Formula & Symmetry & System & Theory & Overall reaction energy per atom removed [eV] \\
\hline
LaF$_{3}$ bulk phase & P-3c1 & etch reaction LaF3(s) + H(Me2amd)(g) → LaF2(Me2amd)(g) + HF(g) (Me2amd = N,N'-dimethylacetamidinate) & r2SCAN+rVV10 & 4.97 \\